Computed values

r²SCAN+rVV10 gives La3AlSe6 [Cmc21] (remark: without LO-TO splitting) an ω_max(Γ) of 372 1/cm.
r²SCAN+rVV10 predicts that KMgIrCl6 [P-31c] (remark: without LO-TO splitting) has an ω_max(Γ) of 336 1/cm.
PBEsol+U predicts that ilmenite-type NiMnO3 [R-3] (remark: without LO-TO splitting) has an ω_max(Γ) of 662 1/cm.
r²SCAN gives the Zr-Cu-Bi compound Zr6CuBi2 [P-62m] (remark: without LO-TO splitting) an ω_max(Γ) of 214 1/cm.
r²SCAN predicts that gadolinium titanate [C2/m] (remark: without LO-TO splitting) has an ω_max(Γ) of 850 1/cm.
r²SCAN gives CaSnF6 (calcium tin fluoride) [Fm-3m] (remark: has imaginary modes; without LO-TO splitting) an ω_max(Γ) of 629 1/cm.
r²SCAN predicts that La3AgGeS7 [P63] (remark: without LO-TO splitting) has an ω_max(Γ) of 419 1/cm.
r²SCAN+rVV10 gives ordered Hg0.25Cd0.75Te [P-43m] (remark: without LO-TO splitting) an ω_max(Γ) of 149 1/cm.
r²SCAN predicts that orthorhombic Ti3Sn (remark: without LO-TO splitting) has an ω_max(Γ) of 269 1/cm.
r²SCAN+rVV10 predicts that BaIn2Te4 (barium indium telluride) [Cccm] (remark: without LO-TO splitting) has an ω_max(Γ) of 196 1/cm.
r²SCAN gives calcium silicofluoride [R-3] (remark: without LO-TO splitting) an ω_max(Γ) of 714 1/cm.
r²SCAN predicts that Sr2CuGaO3S [P4/nmm] (remark: without LO-TO splitting) has an ω_max(Γ) of 641 1/cm.
r²SCAN+rVV10 gives 6R-tantalum(IV) selenide (remark: without LO-TO splitting) an ω_max(Γ) of 272 1/cm.
r²SCAN+U predicts that Mn2Si(P2O7)2 [C2/c] (remark: without LO-TO splitting) has an ω_max(Γ) of 1262 1/cm.
r²SCAN+U gives Li6FeCl8 (lithium iron chloride) [I4/mmm] (remark: has imaginary modes; without LO-TO splitting) an ω_max(Γ) of 400 1/cm.
r²SCAN predicts that BiGaO3 (bismuth gallium oxide) [P4mm] (remark: has imaginary modes; without LO-TO splitting) has an ω_max(Γ) of 656 1/cm.
r²SCAN predicts that BaCaSi (barium calcium silicide) [Pnma] (remark: without LO-TO splitting) has an ω_max(Γ) of 229 1/cm.
r²SCAN predicts that Ti7MoN8 (titanium molybdenum nitride) [Fm-3m] (remark: has imaginary modes; without LO-TO splitting) has an ω_max(Γ) of 622 1/cm.
r²SCAN gives the Sc-Ru-Al compound Sc6Ru7Al16 [Fm-3m] (remark: without LO-TO splitting) an ω_max(Γ) of 381 1/cm.
r²SCAN+rVV10 predicts that ordered Sn0.5Ge0.5Te [Pnma] (remark: has imaginary modes; without LO-TO splitting) has an ω_max(Γ) of 186 1/cm.
r²SCAN gives Ca2PN3 [Cmce] (remark: without LO-TO splitting) an ω_max(Γ) of 1106 1/cm.
r²SCAN gives Ca3(AsO4)2 [R-3m] (remark: has imaginary modes; without LO-TO splitting) an ω_max(Γ) of 914 1/cm.
r²SCAN predicts that Ruddlesden–Popper Sr4Ru3O10 [Cmce] (remark: without LO-TO splitting) has an ω_max(Γ) of 681 1/cm.
r²SCAN predicts that SrSc2(SeO3)4 [P-1] (remark: without LO-TO splitting) has an ω_max(Γ) of 877 1/cm.